| Formula | Symmetry | Case | Method | Remark | Result |
|---|---|---|---|---|---|
| Cs2ThTe3 | C2/m | - | HSE06 | - | largest eigenvalue of the κ<sub>l</sub> tensor at 300 K (HSE06 + BTE) 0.48 W/(m·K) |
| AuInSe<sub>2</sub> | I-42m | - | HSE06 | - | largest eigenvalue of the κ<sub>l</sub> tensor at 300 K (HSE06 + BTE) 3.49 W/(m·K) |
| Sc2SiS | R-3m | temperature: 300 | HSE06 | without scattering by electrons; metallic, and in good metals electrons carry most of the heat; the lattice part leaves out scattering by electrons, so may be too high | largest eigenvalue of the κ<sub>l</sub> tensor at 300 K (HSE06 + BTE) 14.71 W/(m·K); mean lattice contribution to the thermal conductivity at 300 K with all elements monoisotopic (Boltzmann equation, HSE06) 14.65 W/(m·K); a-axis lattice thermal conductivity at 300 K (BTE, HSE06) 14.35 W/(m·K); HSE06-BTE κ<sub>l</sub> ∥ b at 300 K 14.35 W/(m·K); κ<sub>L</sub> along c at 300 K (HSE06, phonon BTE) 14.71 W/(m·K) |
| LiAlTiO4 | Imma | temperature: 300 | HSE06 | - | largest eigenvalue of the κ<sub>l</sub> tensor at 300 K (HSE06 + BTE) 9.42 W/(m·K); mean lattice contribution to the thermal conductivity at 300 K with all elements monoisotopic (Boltzmann equation, HSE06) 6.21 W/(m·K); four-phonon scattering rate normalized to the total rate for heat-carrying phonons at 300 K (BTE at the HSE06 level) 19.1 %; κ-weighted median phonon MFP (HSE06, BTE, 300 K) 8.1 nm; a-axis lattice thermal conductivity at 300 K (BTE, HSE06) 4.86 W/(m·K); HSE06-BTE κ<sub>l</sub> ∥ b at 300 K 9.42 W/(m·K) |
| Zn<sub>2</sub>SnSiP<sub>4</sub> | I-4 | temperature: 300 | HSE06 | - | largest eigenvalue of the κ<sub>l</sub> tensor at 300 K (HSE06 + BTE) 28.24 W/(m·K); mean lattice contribution to the thermal conductivity at 300 K with all elements monoisotopic (Boltzmann equation, HSE06) 28.76 W/(m·K); four-phonon scattering rate normalized to the total rate for heat-carrying phonons at 300 K (BTE at the HSE06 level) 7.8 %; κ-weighted median phonon MFP (HSE06, BTE, 300 K) 519.1 nm; a-axis lattice thermal conductivity at 300 K (BTE, HSE06) 28.24 W/(m·K); HSE06-BTE κ<sub>l</sub> ∥ b at 300 K 28.24 W/(m·K) |
| orthorhombic zinc monoarsenide | - | - | HSE06 | - | largest eigenvalue of the κ<sub>l</sub> tensor at 300 K (HSE06 + BTE) 3.45 W/(m·K); Δκ<sub>L</sub>/κ<sub>L</sub> from natural to isotopically pure composition (HSE06, 300 K) 0.58 % |
| In<sub>2</sub>AlP<sub>3</sub> | Cc | temperature: 300 | HSE06 | - | largest eigenvalue of the κ<sub>l</sub> tensor at 300 K (HSE06 + BTE) 29.55 W/(m·K); mean lattice contribution to the thermal conductivity at 300 K with all elements monoisotopic (Boltzmann equation, HSE06) 29.03 W/(m·K); four-phonon scattering rate normalized to the total rate for heat-carrying phonons at 300 K (BTE at the HSE06 level) 10.5 %; κ-weighted median phonon MFP (HSE06, BTE, 300 K) 741.1 nm; a-axis lattice thermal conductivity at 300 K (BTE, HSE06) 29.03 W/(m·K); HSE06-BTE κ<sub>l</sub> ∥ b at 300 K 28.34 W/(m·K) |
| AgIn<sub>5</sub>Se<sub>8</sub> | P-42m | temperature: 300 | HSE06 | - | largest eigenvalue of the κ<sub>l</sub> tensor at 300 K (HSE06 + BTE) 3.06 W/(m·K); mean lattice contribution to the thermal conductivity at 300 K with all elements monoisotopic (Boltzmann equation, HSE06) 2.55 W/(m·K); four-phonon scattering rate normalized to the total rate for heat-carrying phonons at 300 K (BTE at the HSE06 level) 19.4 %; κ-weighted median phonon MFP (HSE06, BTE, 300 K) 65.2 nm; a-axis lattice thermal conductivity at 300 K (BTE, HSE06) 3.06 W/(m·K); HSE06-BTE κ<sub>l</sub> ∥ b at 300 K 3.06 W/(m·K) |
| HgCdTe2 | P-4m2 | temperature: 300 | HSE06 | - | largest eigenvalue of the κ<sub>l</sub> tensor at 300 K (HSE06 + BTE) 1.73 W/(m·K); mean lattice contribution to the thermal conductivity at 300 K with all elements monoisotopic (Boltzmann equation, HSE06) 1.65 W/(m·K); four-phonon scattering rate normalized to the total rate for heat-carrying phonons at 300 K (BTE at the HSE06 level) 32.0 %; κ-weighted median phonon MFP (HSE06, BTE, 300 K) 51.3 nm; a-axis lattice thermal conductivity at 300 K (BTE, HSE06) 1.73 W/(m·K); HSE06-BTE κ<sub>l</sub> ∥ b at 300 K 1.73 W/(m·K) |
| CuAl<sub>3</sub>Sb<sub>2</sub>Te<sub>2</sub> | P-4m2 | - | HSE06 | - | largest eigenvalue of the κ<sub>l</sub> tensor at 300 K (HSE06 + BTE) 16.20 W/(m·K) |
| spinel tin(IV) nitride | - | - | HSE06 | - | largest eigenvalue of the κ<sub>l</sub> tensor at 300 K (HSE06 + BTE) 45.16 W/(m·K) |
| B<sub>4</sub>C (tetraboron carbide) | Cm | - | HSE06 | - | largest eigenvalue of the κ<sub>l</sub> tensor at 300 K (HSE06 + BTE) 190.06 W/(m·K) |
| scandium orthoaluminate perovskite | Pnma | - | HSE06 | - | largest eigenvalue of the κ<sub>l</sub> tensor at 300 K (HSE06 + BTE) 11.67 W/(m·K) |
| Sr<sub>6</sub>SnO<sub>8</sub> | Fm-3m | - | HSE06 | - | largest eigenvalue of the κ<sub>l</sub> tensor at 300 K (HSE06 + BTE) 5.04 W/(m·K) |
| Cd2SnGeP4 | I-4 | - | HSE06 | - | largest eigenvalue of the κ<sub>l</sub> tensor at 300 K (HSE06 + BTE) 15.85 W/(m·K) |
| Zn2SnGeN4 | Pmn21 | - | HSE06 | - | largest eigenvalue of the κ<sub>l</sub> tensor at 300 K (HSE06 + BTE) 50.05 W/(m·K); Δκ<sub>L</sub>/κ<sub>L</sub> from natural to isotopically pure composition (HSE06, 300 K) 7.8 % |